| Crystal | Space group | expt. | Functional | Bulk modulus B$_{0}$ [GPa] |
|---|---|---|---|---|
| SnO2 | Pbca | SnO2 (rutile, P42/mnm): bulk modulus 218 GPa (K' assumed 7) | GGA-PBEsol | 166 |
| L12 TiPt$_{3}$ | Pm-3m | - | GGA-PBEsol | 268 |
| Al$_{2}$AsSb | P3m1 | - | WC | 60 |
| SnPtTe$_{4}$ | P-3m1 | - | PBE+D3(BJ) | 60 |